1. alpha-CsCl (space group Pm-3m, #221), ε_biax = +1.5% in the (001) plane: DFT-LDA static permittivity 7.7 [lab value: unstrained CsCl (Pm-3m): static permittivity = 7.2 (table mostly at 300 K)]
2. rhombohedral Al4PAs2Sb (space group R3m, #160): DFT (PBEsol) (remark: doubtful) static permittivity 12.0
3. CdTe: DFT (PBE) (remark: doubtful) static permittivity 13.2 [lab value: static permittivity = 10.2 (zincblende, 300 K)]
4. alpha-quartz SiO2 (space group P3_221, #154), +2% strain along [0001], no Poisson relaxation: DFT (PBEsol) static permittivity 4.6 [lab value: unstrained SiO2 (hexagonal, P3121): static permittivity = 4.5 (at 1 MHz)]
5. cubic ZrO2 (space group Fm-3m, #225): DFT (PBEsol) static permittivity 40.3 [lab value: static permittivity = 29.3 (cubic)]
6. Sb2S3 (space group C2/m), -1.5% biaxial strain in the (001) plane: PBE+D3(BJ) (remark: doubtful) static permittivity 42.4 [lab value: unstrained Sb2S3 (stibnite, Pnma): static permittivity = 15 (in the basal plane, 298 K, at 1 kHz)]
7. AlN, -2.25% strain along [11-20], no Poisson relaxation: DFT (PBE) static permittivity 8.5 [lab value: unstrained AlN (wurtzite, P63mc): static permittivity = 8.5 (300 K)]
8. tetragonal BeCdSi2P4 (space group I-4, #82), under an applied pressure of 4 GPa: DFT (PBE) static permittivity 12.1